Simulation summary

compound	symmetry	system	functional	remark	result
IrNi3Cu2	P-3m1, #164	-	HSE06 hybrid DFT	-	D(E) averaged from about 0.4 eV below to about 0.4 eV above E_F 0.292 states/eV per atom; degree of spin polarisation around E_F -42.60 %
RuIr3Si2	Pmc2_1, #26	Ni atom occupying a Si lattice site (10-fold site), 12.5% Ni	HSE06 hybrid DFT	-	D(E) averaged from about 0.4 eV below to about 0.4 eV above E_F 0.399 states/eV per atom
Mg2AuSn	P4/mmm	-	MS1	-	D(E) averaged from about 0.4 eV below to about 0.4 eV above E_F 0.319 states/eV per atom
UVC2	Pnma, #62	-	GGA-PBEsol	-	D(E) averaged from about 0.4 eV below to about 0.4 eV above E_F 0.953 states/eV per atom
Ta4Nb4CN3	P3m1, #156	Sb atom occupying a Ta lattice site (site 2 of 4), 1 in 16	optPBE-vdW	-	D(E) averaged from about 0.4 eV below to about 0.4 eV above E_F 0.458 states/eV per atom
Rh4Cu5	I4/mmm, #139	Al atom occupying a Cu lattice site (next to 4 Cu and 8 Rh), 1 in 15	HISS	-	D(E) averaged from about 0.4 eV below to about 0.4 eV above E_F 0.514 states/eV per atom
La2PtAl6Si4	R-3m	-	optB88-vdW	-	D(E) averaged from about 0.4 eV below to about 0.4 eV above E_F 0.281 states/eV per atom
PuPb2	I41/amd	neutral C interstitial, 24-atom cell	GGA-PBEsol	-	D(E) averaged from about 0.4 eV below to about 0.4 eV above E_F 2.242 states/eV per atom; degree of spin polarisation around E_F 74.77 %; net spin magnetic moment per cell 43.4 Bohr magnetons; maximum site-projected spin moment 5.221 Bohr magnetons
NbWIr3Co3	Amm2	Mn substituting for Co (site 2 of 2), 1 in 12	HSE06 hybrid DFT	-	D(E) averaged from about 0.4 eV below to about 0.4 eV above E_F 0.319 states/eV per atom; degree of spin polarisation around E_F 24.21 %; net spin magnetic moment per cell 16.64 Bohr magnetons; maximum site-projected spin moment 3.839 Bohr magnetons
Sr2AuIn7	P4mm, #99	neutral B in an interstitial position, 30-atom cell	BEEF-vdW	-	D(E) averaged from about 0.4 eV below to about 0.4 eV above E_F 0.336 states/eV per atom
6R-tantalum disulfide	R3m, #160	-	BEEF-vdW	-	D(E) averaged from about 0.4 eV below to about 0.4 eV above E_F 0.529 states/eV per atom
Sr2Rh5Ge4	Fmmm, #69	Sb atom occupying a Ge lattice site, 1 in 12	HSE06 hybrid DFT	-	D(E) averaged from about 0.4 eV below to about 0.4 eV above E_F 0.248 states/eV per atom
Ti2VMoC4	R3m, #160	Hf atom occupying a Ti lattice site (site 1 of 2), 1 in 8	HSE06 hybrid DFT	doubtful: the cells may differ in a second way, such as a distortion that only some of them made, so their differences needn't come from the stated change	D(E) averaged from about 0.4 eV below to about 0.4 eV above E_F 0.231 states/eV per atom
famatinite Cu3SbS4	I-42m	Te substituting for Sb, 1 in 4	HSE06 hybrid DFT	-	D(E) averaged from about 0.4 eV below to about 0.4 eV above E_F 0.089 states/eV per atom
Mg3Zn8Ga	Cm, #8	neutral Mg vacancy (next to 4 Mg and 12 Zn), 36-atom cell	HSE12	-	D(E) averaged from about 0.4 eV below to about 0.4 eV above E_F 0.237 states/eV per atom
AuAgIn4	P4/mmm, #123	Li atom occupying an Ag lattice site, 1 in 4	HSE12	-	D(E) averaged from about 0.4 eV below to about 0.4 eV above E_F 0.283 states/eV per atom
fluorite-type PtSn2	Fm-3m, #225	Cu atom occupying a Pt lattice site, 12.5% Cu	GGA-PBEsol	-	D(E) averaged from about 0.4 eV below to about 0.4 eV above E_F 0.370 states/eV per atom
Ca2RhIr3Sn4	P-4m2, #115	neutral Sn vacancy (site 1 of 3), 30-atom cell	GGA-PBEsol	-	D(E) averaged from about 0.4 eV below to about 0.4 eV above E_F 0.484 states/eV per atom
MoCoNi2	I4/mmm	neutral Co vacancy, 36-atom cell	r2SCAN+rVV10	-	D(E) averaged from about 0.4 eV below to about 0.4 eV above E_F 0.989 states/eV per atom
AuCu2In	I-4m2, #119	Ag atom occupying an Au lattice site, 1 in 9	HSE06 hybrid DFT	-	D(E) averaged from about 0.4 eV below to about 0.4 eV above E_F 0.240 states/eV per atom
Ca2IrPd3Ga4	C222	-	r2SCAN+SOC	-	D(E) averaged from about 0.4 eV below to about 0.4 eV above E_F 0.406 states/eV per atom
TaWMo2	P4/mmm, #123	neutral Mo vacancy, 32-atom cell	r2SCAN meta-GGA	-	D(E) averaged from about 0.4 eV below to about 0.4 eV above E_F 0.557 states/eV per atom
LaPdP	P63/mmc	Ba substituting for La, 1 in 8	HSE06 hybrid DFT	doubtful	D(E) averaged from about 0.4 eV below to about 0.4 eV above E_F 0.133 states/eV per atom
Sc3NiCu2	Cmmm, #65	neutral Sc-on-Cu antisite defect, 24-atom cell	EV93	-	D(E) averaged from about 0.4 eV below to about 0.4 eV above E_F 0.838 states/eV per atom